Calculated properties

- UIrGa (P-62m, hexagonal): DFT-r2SCAN calculated band gap 0.00 eV [lab value: band gap = 0 eV (ZrNiAl type, a metal, no gap)]
- TlCuSc2Se4 (R3m, rhombohedral), element: Cu, temperature: 600, vacancies: 0: PET-MAD, by classical dynamics (remark: an upper limit) log10 of Cu's tracer diffusion coefficient (or its upper limit) at 600 K in the perfect crystal, in dynamics under a universal potential -5.51 cm²/s, log10 of Cu's ionic conductivity (or its upper limit) at 600 K in the perfect crystal, in dynamics under a universal potential -1.12 S/cm
- K3Br2Cl (I4/mmm, tetragonal): DFT-r2SCAN density 2.51 g/cm³, energy above competing phases 6 meV/atom, cohesive energy 3.15 eV/atom
- BaUO4(01-1) surface (P-1, triclinic): r2SCAN+rVV10 ionization potential 5.37 eV
- Lu2ScGa5O12 (I41/acd): DFT-r2SCAN binding energy of a hydrogen-like donor 25.89 meV, orbital radius of a hydrogen-like donor 17.3 Å, static permittivity that screens a point charge 15.9
- CaAl2GeO6 (C2): DFT-r2SCAN energy of formation -2.91 eV per atom
- ThPtAuGe2 (I4mm, tetragonal): r2SCAN+rVV10 net moment 0.00 μB per atom
- La3ThCN3 (Pm-3m, cubic): DFT-r2SCAN energy of formation -1.18 eV per atom
- LaYAl2O6 (P21/m, monoclinic): DFT-r2SCAN hole self-trapping energy 0.39 eV, depth of the self-trapped hole's level 1.33 eV
- rock-salt ThC (Fm-3m, cubic): DFT-PBEsol net moment 0.00 μB per atom
- WSe2: monolayer WSe2 with 2 O and 1 H added, and 1 Se removed, structure 0e02e1: DFT-r2SCAN energy from the start -0.30 eV
- negatively charged NV center with a back germanium atom in cubic SiC strained by (+0.5%, +0.5%, 0%): VASP (PBE) zero-field splitting D 1600 MHz, contact coupling a of ¹³C at C1 49.3 MHz, dipolar coupling b of ¹³C at C1 22.7 MHz